DFT results

1. orthorhombic zirconium cobalt nitride Zr$_{4}$CoN$_{2}$ (Cmcm, orthorhombic): r²SCAN elastic constant C$_{11}$ 343 GPa, elastic constant C$_{12}$ 111 GPa, elastic constant C$_{13}$ 94.5 GPa, elastic constant C$_{22}$ 307 GPa, elastic constant C$_{23}$ 108 GPa, elastic constant C$_{33}$ 324 GPa